DFT results

* YbFe2Si2 (space group I4/mmm, no. 139): DFT-r2SCAN volume-normalized absorption cross section of a small nanosphere in water (400–700 nm) 19 μm²/μm³, volume-normalized absorption cross section of a small nanosphere in water (700–1350 nm) 6.4 μm²/μm³
* RuZn4 (space group I4/m, no. 87): DFT-r2SCAN volume-normalized absorption cross section of a small nanosphere in water (400–700 nm) 13 μm²/μm³, volume-normalized absorption cross section of a small nanosphere in water (700–1350 nm) 3.6 μm²/μm³
* La2NiSn3 (space group Cm, no. 8): DFT-r2SCAN volume-normalized absorption cross section of a small nanosphere in water (400–700 nm) 15 μm²/μm³, volume-normalized absorption cross section of a small nanosphere in water (700–1350 nm) 5.0 μm²/μm³
* SrAu (space group P21/m, no. 11): DFT-r2SCAN volume-normalized absorption cross section of a small nanosphere in water (400–700 nm) 36 μm²/μm³, volume-normalized absorption cross section of a small nanosphere in water (700–1350 nm) 7.2 μm²/μm³